Simulation summary

Q: What does optB88-vdW give for the (100) face of tetragonal Ir3 V1 (No. 139) (3.8 Å film) (remark: doubtful)?
A: The D(E) averaged from about 0.2 eV below to about 0.2 eV above E<sub>F</sub> is 1.157 states/eV per atom.